We ran r²SCAN on GaCuAg (No. 156) and found that its mean density of states in a window of roughly ±0.2 eV centred on E$_{F}$ is 0.293 states/eV per atom, its mean carrier speed at the Fermi energy is 10.27 10⁵ m/s, its Hill shear modulus is 25.21 GPa, its E$_{Hill}$ is 70.05 GPa, its elastic stiffness coefficient c$_{11}$ is 140.0 GPa and its elastic stiffness coefficient c$_{12}$ is 98.67 GPa.